Computed values

Calculations on the Au–Bi pair (neutral atoms, isolated) (lowest electronic state found, interaction energy divided by the bare nuclear Coulomb repulsion) with scalar-relativistic r²SCAN (remark: not checked against measurements) yield a screening function (1 Å apart) of 0.00435 and a screening function (1.1 Å apart) of 0.00308. Calculations on perovskite SrTiO3 with 1 Ti replaced by Zr in a supercell of 4 formula units ((110) layer biaxially strained by 0%, P1 space group) with r²SCAN+rVV10 (remark: not checked against measurements; for one orientation of the dopants) yield a mean bond length of Sr of 2.730 Å, a shortest bond of Sr of 2.534 Å, an effective coordination number of Sr of 10.5, a largest displacement of Sr from its ideal site of 0.12 Å, a mean bond length of Zr of 2.066 Å and a shortest bond of Zr of 2.049 Å.